DFT results

According to r2SCAN ΔSCF, a Ti atom (bonded to 4 N at 1.96 to 2.12 Å and 1 O at 2.09 Å; 3.2 Å from the defect's centre; in the electrode's outer plane) at Al on N's site (2.4 Å into the monoclinic HfO2(010) from the electrode's outer plane) in a stack of O-enriched TiN(001)/monoclinic HfO<sub>2</sub>(010)/TiN(001) heterostructure (O excess of 3.7 nm⁻²) (remark: atoms' shifts narrowly missed their lab check; one small model of the interface; includes a wider rearrangement of the stack; atoms move off their sites) has a ΔE<sub>B</sub>(Ti 2p) relative to the same atom in the defect-free system of -0.62 eV.
At the PBEsol ΔSCF on r2SCAN geometries level, N<sub>O</sub> in anatase titanium dioxide (charge -1, atom: Ti with 1 N at 1.92 Å and 5 O at 1.94 to 2.12 Å, 1.9 Å from the defect) (remark: such values missed their lab check, which had only other elements) shows a change in titanium 2p binding energy from its perfect-crystal value of -0.61 eV.
According to LAK ΔSCF on r2SCAN geometries, a Ti atom (bonded to 1 O at 1.98 Å and 5 N at 2.09 to 2.14 Å; 2.2 Å from the defect's centre; in the electrode's outer plane) at an O vacancy (2.0 Å into the monoclinic ZrO2(010) from the electrode's outer plane) in a stack of O-enriched TiN(001)/monoclinic ZrO<sub>2</sub>(010)/TiN(001) heterostructure (O excess of 5.5 nm⁻²) (remark: atoms' shifts narrowly missed their lab check; one small model of the interface; includes a wider rearrangement of the stack; atoms move off their sites; the defect has rebonded away from its first site) has a ΔE<sub>B</sub>(Ti 2p) relative to the same atom in the defect-free system of -0.54 eV.
At the PBEsol ΔSCF on r2SCAN geometries level, a Ti atom (bonded to 7 O at 2.08 to 2.23 Å and 1 Zr at 2.62 Å; 3.1 Å from the defect's centre; 2.5 Å into the orthorhombic Hf0.5Zr0.5O2 from the electrode's outer plane that the polarization points towards) at Al on N's site (in the electrode's outer plane that the polarization points towards) in a stack of orthorhombic Hf0.5Zr0.5O2 between TiN(111) electrodes with 5.6 more O per nm² (remark: atoms' shifts narrowly missed their lab check; one small model of the interface; the oxide has a head-to-head domain wall; includes a wider rearrangement of the stack; atoms move off their sites) shows a ΔE<sub>B</sub>(Ti 2p) relative to the same atom in the defect-free system of -0.17 eV, an initial-state contribution to the Ti 2p core-level shift relative to the same atom without the defect of -0.54 eV and a final-state contribution to the Ti 2p core-level shift relative to the same atom without the defect of 0.37 eV.